1. monoclinic Ba₃Ni₂Ge₄O₁₄ (C2): PBE+U net spin moment 0.09 Bohr magnetons per atom
2. orthorhombic Ca₂MnO₃ (Immm): optB88-vdW+U net spin moment 0.00 Bohr magnetons per atom